| Formula | Space group | System | Method | Surface energy [J/m²] |
|---|---|---|---|---|
| (100) ordered Zr0.5Ti0.5Si surface | Pmn2_1 | film thickness 3.7 Å | DFT (PBE) | 1.88 |
| (0001) MoPb2 surface | P6_222 | film thickness 7.6 Å | SevenNet-l3i5 (machine-learned potential) | -0.26 |
| (11-20) CdHgSSe surface | R3m | film thickness 6.5 Å | DFT (PBE) | 0.24 |
| (001) LaB12 surface | Fm-3m | film thickness 7.6 Å | PET-MAD-S 1.6 (machine-learned potential) | 3.04 |